| formula | space group | system | method | remark | result | observed |
|---|---|---|---|---|---|---|
| CsAuZnTe2 | Cmme | - | DFT-r2SCAN | without LO-TO splitting | top zone-centre optical mode 190 1/cm | - |
| AsCaLi | P-6m2, hexagonal | - | DFT-PBEsol | - | elastic modulus C33 101.3 GPa; elastic modulus C44 16.95 GPa; Poisson's ratio (Hill) 0.234; longitudinal sound speed in the polycrystalline material 5.106 km/s; shear sound speed (polycrystalline) 3.008 km/s; ΘD (elastic) 359.9 K | - |
| AsGaIn3PSb2 | Cm, monoclinic | - | r2SCAN+SOC | - | computed Eg 0.00 eV | - |
| Al2GaInN4 | C2/m, monoclinic | at 7.5 GPa | BEEF-vdW | - | computed Eg^dir 2.281 eV | - |
| CdCu2Mg2 | I4/mmm, tetragonal | - | DFT-HSE06 | - | frequency of the lowest Γ-point optical mode (negative values denote imaginary frequencies) 50.88 1/cm | - |
| F2HNa3 | Immm, orthorhombic | -0.8% uniaxial strain along [001] | DFT-PBEsol | - | computed Eg^dir 5.256 eV | - |
| 21R-SiC | R3m | - | TASK | - | computed Eg^dir 3.715 eV | SiC (3C, F-43m): smallest direct gap 6.0 eV (298 K) |
| BaFe2C2 | I4/mmm | +1.5% biaxial strain in the (001) plane | MACE-MPA-0 (machine-learned potential) | - | frequency of the lowest Γ-point optical mode (negative values denote imaginary frequencies) 54.80 1/cm | - |
| Sr3MgO | Pm-3m | - | WC | doubtful | N(E) within ~0.2 eV of EF 0.778 states/eV per atom | - |
| O4SrY | Cm, monoclinic | - | DFT-r2SCAN | doubtful: a missing or small moment may come from starting with too little spin, or none | N(E) within ~0.2 eV of EF 1.049 states/eV per atom | - |
| Cu2InGaSe2S2 | Fmm2 | - | DFT-r2SCAN | - | volume 21.4 A^3/atom | - |
| GeIrPd | P4/nmm, tetragonal | - | DFT-PBEsol | - | frequency of the lowest Γ-point optical mode (negative values denote imaginary frequencies) 41.15 1/cm | - |
| Ag3Bi2K3 | R-3m, rhombohedral | - | DFT-PBEsol | - | volume 30.8 A^3/atom | - |
| Cl2PdS2 | C2/m, monoclinic | - | PBEsol+DMFT | - | maximum dynamically screened moment of a d shell in the paramagnetic state 0.024 μ_B; highest instantaneous on-site magnetic moment of the d electrons 0.969 μ_B; quasiparticle mass enhancement factor m*/mb 1.027 | - |
| C2NNbZr2 | P-3m1, trigonal | - | DFT-PBEsol | without LO-TO splitting | top zone-centre optical mode 614 1/cm | - |
| Mg2SeTe | P3m1, trigonal | at 6 GPa | mBEEF | - | computed Eg 3.04 eV | - |
| GaN3ScY | P3m1, trigonal | +0.5% uniaxial strain along [1-100] | PET-OMat-S (machine-learned potential) | - | volume 12.0 A^3/atom | - |
| Mo2NbV | P4/mmm, tetragonal | - | DFT (LDA) | - | N(E) within ~0.2 eV of EF 0.684 states/eV per atom; mean carrier speed at the Fermi energy 6.702 10⁵ m/s | - |
| gallium(II) oxide (GaO) | Immm, orthorhombic | at 4 GPa | PET-OMAD-S (machine-learned potential) | - | volume 13.0 A^3/atom | - |
| InB4Sb5 | Imm2 | - | TASK | - | computed Eg 0.00 eV | - |
| NaH3N3C3O3Cl | R3m, rhombohedral | -1.5% biaxial strain in the (0001) plane | HLE16 | - | direction-averaged optical dielectric constant 2.100; directionally averaged long-wavelength refractive index 1.449; birefringence Δn (ne − no) -0.242 | - |
| GaInO7Zn4 | P63/mmc, hexagonal | -1.2% biaxial strain in the (11-20) plane | DFT-r2SCAN | - | volume 11.6 A^3/atom | - |
| MoAg2Cu | I4/mmm | - | MACE-MPA-0 (machine-learned potential) | - | bulk modulus B 131 GPa | - |
| tritin tetraoxide (Sn3O4) | P21/c, monoclinic | +2% uniaxial strain along [001] | DFT (LDA) | - | computed Eg^dir 2.076 eV | - |
| MoSSe3Ti | P3m1, trigonal | - | vdW-DF3-opt2 | - | volume 20.3 A^3/atom | - |
| CdFeRhSc | F-43m, cubic | - | DFT-PBEsol | - | elastic modulus C12 125.0 GPa; elastic modulus C44 70.85 GPa; highest spin moment of any atom 2.046 μ_B; Poisson's ratio (Hill) 0.389 | - |
| Ba2SrMgO | P4/mmm | - | OFR2 | - | N(E) within ~0.4 eV of EF 0.794 states/eV per atom | - |
| Cu3Au-type Ni3Sn | - | +1.6% uniaxial strain along [001], other dimensions held | HISS | - | N(E) within ~0.2 eV of EF 0.292 states/eV per atom; mean carrier speed at the Fermi energy 3.268 10⁵ m/s; total energy per atom referenced to zero strain 2.455 meV per atom; uniaxial stress σ (positive in tension) 4.141 GPa | - |
| Ag2LiMg4 | R-3m, rhombohedral | - | SevenNet-0 (machine-learned potential) | without LO-TO splitting | top zone-centre optical mode 271 1/cm | - |
| In6GaSb7 | R3m | - | DFT-PBEsol | - | elastic modulus C33 82.21 GPa; elastic modulus C44 19.12 GPa; Poisson's ratio (Hill) 0.290; hardness (Vickers, empirical estimate) 3.227 GPa; longitudinal sound speed in the polycrystalline material 3.572 km/s; shear sound speed (polycrystalline) 1.943 km/s | - |
| CrMo2W | F-43m, cubic | -2.25% biaxial strain in the (001) plane | DFT-HSE06 | - | total energy per atom referenced to zero strain 27.64 meV per atom; average in-plane normal stress (+ tensile, − compressive) -14.52 GPa | - |
| NaSe2Y | R-3m, rhombohedral | - | HSE06@PBE | - | computed Eg^dir 3.808 eV | - |